rhombohedral Ag$_2$MnTeO$_6$ [No. 146] (evaluated at temperature T = 300 K) was studied in r2SCAN+U, where its 100 × F$_{cubic}$/F$_{harmonic}$ at classical thermal displacements equals 15, its 4ph percentage of the scattering rate of heat-carrying modes equals 15 and its coherence contribution to lattice thermal conductivity in percent equals 11.
Within r2SCAN+rVV10, cubic Nd$_3$Au$_3$Sb$_4$ [No. 220] (evaluated at temperature T = 300 K) is found to have a 100 × F$_{cubic}$/F$_{harmonic}$ at classical thermal displacements of 19, a 4ph percentage of the scattering rate of heat-carrying modes of 4 and a coherence contribution to lattice thermal conductivity in percent of 8.
Within r²SCAN, rhombohedral CuRhF$_6$ [No. 148] (evaluated at temperature T = 600 K) is found to have a 100 × F$_{cubic}$/F$_{harmonic}$ at classical thermal displacements of 25, a 4ph percentage of the scattering rate of heat-carrying modes of 12 and a coherence contribution to lattice thermal conductivity in percent of 11.
Within r²SCAN, V2O5 [Cc] (at 300 K) is found to have a 100 × F$_{cubic}$/F$_{harmonic}$ at classical thermal displacements of 15, a 4ph percentage of the scattering rate of heat-carrying modes of 19 and a coherence contribution to lattice thermal conductivity in percent of 24.
La2MgMnO6 [R-3] (at 300 K) was studied in r2SCAN+U, where its 100 × F$_{cubic}$/F$_{harmonic}$ at classical thermal displacements equals 13, its 4ph percentage of the scattering rate of heat-carrying modes equals 17 and its coherence contribution to lattice thermal conductivity in percent equals 13.
CaYMo2O8 [I-4] (at 600 K) was studied in r2SCAN+U, where its 100 × F$_{cubic}$/F$_{harmonic}$ at classical thermal displacements equals 21, its 4ph percentage of the scattering rate of heat-carrying modes equals 9 and its coherence contribution to lattice thermal conductivity in percent equals 35.
Within r²SCAN, Dy2O3 [Ia-3] (at 600 K) is found to have a 100 × F$_{cubic}$/F$_{harmonic}$ at classical thermal displacements of 20, a 4ph percentage of the scattering rate of heat-carrying modes of 5 and a coherence contribution to lattice thermal conductivity in percent of 14.
orthorhombic AgP$_2$O$_6$ [No. 63] (evaluated at temperature T = 600 K) was studied in r²SCAN, where its 100 × F$_{cubic}$/F$_{harmonic}$ at classical thermal displacements equals 20, its 4ph percentage of the scattering rate of heat-carrying modes equals 37 and its coherence contribution to lattice thermal conductivity in percent equals 21.
Within r²SCAN, hexagonal CoCN$_2$ [No. 194] (evaluated at temperature T = 300 K) is found to have a 100 × F$_{cubic}$/F$_{harmonic}$ at classical thermal displacements of 16, a 4ph percentage of the scattering rate of heat-carrying modes of 15 and a coherence contribution to lattice thermal conductivity in percent of 5.
cubic ordered In$_{1.5}$Ga$_{0.5}$O$_3$ [No. 206] (evaluated at temperature T = 600 K) was studied in r²SCAN, where its 100 × F$_{cubic}$/F$_{harmonic}$ at classical thermal displacements equals 21, its 4ph percentage of the scattering rate of heat-carrying modes equals 7 and its coherence contribution to lattice thermal conductivity in percent equals 24.